crystal	space group	method	result
Bi2Sb4Te9	P-3m1, no. 164	PBE+D3(BJ)	elastic constant C33 50.85 GPa; elastic constant C44 36.78 GPa; Poisson's ratio (Hill average) 0.242
Ta2NbC3	P-3m1, no. 164	PBEsol	elastic constant C33 571.7 GPa; elastic constant C44 269.2 GPa; Poisson's ratio (Hill average) 0.229; longitudinal speed of sound in a polycrystal 7.155 km/s; transverse speed of sound in a polycrystal 4.242 km/s; elastic Debye temperature 629.6 K
Cs4Tl3InI8	P-3m1, no. 164	PBE	elastic constant C33 19.93 GPa; elastic constant C44 7.89 GPa; highest zone-centre vibration of the computed cell 70.48 cm⁻¹; Poisson's ratio (Hill average) 0.338; longitudinal speed of sound in a polycrystal 1.978 km/s; transverse speed of sound in a polycrystal 0.978 km/s
Ge13Si	R3m, no. 160	GFN1-xTB (tight binding)	elastic constant C33 124.0 GPa; elastic constant C44 31.45 GPa; Poisson's ratio (Hill average) 0.289; Vickers hardness (empirical estimate) 5.170 GPa
K2MgH2F2	I4/mmm	PBE+D3(BJ)	elastic constant C33 53.48 GPa; elastic constant C44 15.58 GPa; Poisson's ratio (Hill average) 0.238; longitudinal speed of sound in a polycrystal 5.485 km/s; transverse speed of sound in a polycrystal 3.214 km/s; elastic Debye temperature 423.3 K
PbSn4SeTe4	I4/mmm, no. 139	PBE	elastic constant C33 118.5 GPa; elastic constant C44 16.33 GPa; Poisson's ratio (Hill average) 0.245
KRb2Au3Sb2	R-3m, no. 166	PBEsol	elastic constant C33 44.41 GPa; elastic constant C44 7.68 GPa; highest zone-centre vibration of the computed cell 189.5 cm⁻¹; energy of mixing from Rb3Au3Sb2 and K3Au3Sb2 in the R-3m structure 16.32 meV/atom; Poisson's ratio (Hill average) 0.339; longitudinal speed of sound in a polycrystal 2.091 km/s
Sc2VN3	P-3m1, no. 164	LDA	elastic constant C33 535.8 GPa; elastic constant C44 209.8 GPa; Poisson's ratio (Hill average) 0.212; longitudinal speed of sound in a polycrystal 10.20 km/s; transverse speed of sound in a polycrystal 6.169 km/s; elastic Debye temperature 948.8 K
Ca4As2Se	P-6m2, no. 187	PBEsol	elastic constant C33 59.22 GPa; elastic constant C44 9.49 GPa; highest zone-centre vibration of the computed cell 257.2 cm⁻¹
Rb2PdAgF6	I4/mmm, no. 139	PBEsol	elastic constant C33 97.28 GPa; elastic constant C44 13.84 GPa
Ti3Nb3Bi2	R32, no. 155	PBEsol	elastic constant C33 177.1 GPa; elastic constant C44 46.66 GPa
MgZnGe2O6	R3, no. 146	PBEsol	elastic constant C33 270.6 GPa; elastic constant C44 55.62 GPa; highest zone-centre vibration of the computed cell 680.3 cm⁻¹; Poisson's ratio (Hill average) 0.303; longitudinal speed of sound in a polycrystal 7.148 km/s; transverse speed of sound in a polycrystal 3.803 km/s